{"formula": "Si", "sg": "I-43m", "case": "at 1.5 GPa", "xc": "PBE0@PBE", "calculated smallest direct gap [eV]": 2.643, "experiment": "Si (phase not stated) at ambient pressure: smallest direct gap 3.4 eV (4 K)"}
{"formula": "Eu3La3Ga2O10", "sg": "Fmm2", "xc": "DFT-r2SCAN", "calculated band gap [eV]": 0.3}